First-principles data

Calculations on gaseous VBr2⁻ (quintet, anion of: vanadium dibromide) with ωB97X-D3(BJ) yield a zero-point energy correction of 0.035 eV. With ωB97X-D3(BJ), we obtain for gaseous MoCpH⁻ (sextet, anion of: (cyclopentadienyl)hydridomolybdenum) a zero-point energy correction of 2.359 eV. With ωB97X-D3(BJ), we obtain for gaseous AlH(NEt2) (name: (diethylamido)hydridoaluminium) a zero-point energy correction of 3.973 eV. Calculations on gaseous As(CF3)2⁺ (singlet, rearranged, cation of: bis(trifluoromethyl)arsenic) with ωB97X-D3(BJ) yield a zero-point energy correction of 0.759 eV.